Task: estimate the PBE result for In2GaB3N3P3 (space group P31m).
Answer: mean atomic volume 13.4 A^3/atom